Task: estimate the transition-state theory on optB88-vdW//r2SCAN+rVV10 (no better than guessing on published processes) result for the initial uptake of tetrakis(dimethylamido)hafnium after the inhibitor hexamethyldisilazane (100 Pa; a layer with a one-molecule gap in each cell wherever it stays) on bare W(110) against amorphous Si₃N₄ having 4.3 NH₂ and 4.3 NH sites per nm² (precursor supplied at 10 Pa) (remark: r2SCAN+rVV10 missed its lab check on sticking probabilities; first steps on ideal surfaces, not a film's selectivity; one patch of a glass that a learned potential made; the slab has a lower form; this approach missed its lab check on selectivity).
Answer: log10 of the uptake rate ratio of W(110) to Si₃N₄ at 150 °C 0.3, log10 of the uptake rate ratio of W(110) to Si₃N₄ at 250 °C 0.8 and log10 of the uptake rate ratio of W(110) to Si₃N₄ at 350 °C 0.7